Computed values

1. gas-phase reaction Al(allyl)3 → Al(allyl)2 + allyl: PBE0-D3(BJ) closest Al···C distance to the leaving ligand in the undissociated reactant 1.989 Å, longest aluminum-carbon distance to the departing ligand in the reactant 3.829 Å, total bond order to the leaving ligand (Wiberg-Mayer analysis) 0.80, relaxed force constant of the bond that breaks 193 N/m, atoms-in-molecules (AIM) charge on the leaving ligand in the reactant -0.73 e, vertical bond dissociation energy, electronic energy only 324 kJ/mol
2. gas-phase reaction AlCpCl2 → AlCl2 + Cp: PBE0-D3(BJ) closest Al···C distance to the leaving ligand in the undissociated reactant 2.206 Å, longest aluminum-carbon distance to the departing ligand in the reactant 2.225 Å, total bond order to the leaving ligand (Wiberg-Mayer analysis) 1.08, atoms-in-molecules (AIM) charge on the leaving ligand in the reactant -0.77 e, vertical bond dissociation energy, electronic energy only 369 kJ/mol